When the point defect Sc_Bi in rhombohedral Bi2Te3 (space group #166) (site fraction 1/14) is calculated with DFT (PBEsol) (remark: doubtful: it includes the strain energy of another functional's geometry), the substitution energy E_sub is -2.73 eV.
We ran HSEsol on the (110) surface of Mg3Y2 (space group P4/mmm) (5.3 Å film) and found that its calculated band gap is 0.00 eV.
We ran DFT (PBEsol) on a Mg3NiIn3Ge2(10-10) slab (space group #189) (18.8 Å thick film) and found that its surface energy is 0.67 J m⁻².
When the point defect P_Se in Pt3Bi2Se2 (space group #199) (site fraction 1/8) is calculated with r2SCAN+SOC, the mean density of states in a window of roughly ±0.4 eV centred on EF is 0.320 states/eV per atom.